With r2SCAN, we obtain for intermetallic Sc3Ni3Al in #63 a real dielectric function ε_1(633 nm) of -1.4 and an imaginary permittivity ε″ at 633 nm of 17. Calculations on Sc5As2 in C2/c with r2SCAN yield a net spin moment of 0.21 μB per atom. Calculations on Y3PdPt2InSn2 in #38 with r2SCAN yield a DOS(E_F) (with SOC) of 0.37 per eV per atom. With r2SCAN+rVV10, we obtain for TlLa5Te4 in I4/m a reflectivity at 450 nm of 21 %, a reflectivity at 550 nm of 32 %, a reflectivity at 633 nm of 37 % and a reflectivity at 650 nm of 38 %. Calculations on Sr4Ir3C5 in C2/m with r2SCAN yield a G of 30.1 GPa, a tensile modulus of 80.5 GPa, a Poisson ratio of 0.34, a volumetric mass density of 7.15 g cm⁻³, a bulk modulus of 81.9 GPa and a universal elastic anisotropy (A_U) of 3.5. Calculations on C2H4N12 in #14 with r2SCAN+rVV10 yield an E(VB) − E(VB−1) of 0.00 eV. Calculations on intermetallic Ca2Ni3Sn5 in #36 with r2SCAN yield a ρλ product along the least favorable axis of 81.6 ×10⁻¹⁶ Ω m². Calculations on intermetallic Zr4IrBi2 in #140 with r2SCAN yield an unscreened free-carrier plasma energy ħω_p of 2.07 eV, a lowest principal unscreened plasma frequency of 1.52 eV, a lowest volume plasmon energy E_p of 15.43 eV, a total solar absorptance of an opaque surface of 49 %, a T_lum (film thickness 10 nm) of 26 % and a width of the hyperbolic region of 0.00 eV.